* LaRh2PdB in P4/mmm: HSE12 density of states within about 0.4 eV of the Fermi energy 0.143 states/eV per atom
* HfPtPd$_{2}$ in I4/mmm: optB86b-vdW ΔE$_{f}$ -0.90 eV atom⁻¹
* Sc$_{3}$As$_{2}$ in R$\bar{3}$m: PBEsol (remark: without LO-TO splitting) ω$_{max}$(Γ) 263 cm^-1
* CsAgH$_{3}$ in I4/mmm: PBEsol ΔE$_{f}$ -0.03 eV atom⁻¹
* Hf$_{2}$CdC in R3m: r2SCAN D$_{calc}$ 11.36 g/cc, nearest-neighbor distance averaged over all atoms 2.483 Å, unit cell dimension a 3.275 Å, lattice parameter c 22.72 Å, Cd-site bond length averaged over the 13 nearest neighbours 3.270 Å
* Pt2AgSn in Fm-3m: LDA density of states within about 0.2 eV of the Fermi energy 0.397 states/eV per atom, average electron speed at the Fermi level 9.285 10⁵ m/s
* GaAlB$_{2}$N$_{4}$ in Pm: LDA ΔE$_{f}$ -1.13 eV atom⁻¹
* W$_{3}$NbC$_{4}$ in P$\bar{6}$m2: revTPSS ΔE$_{f}$ -0.26 eV atom⁻¹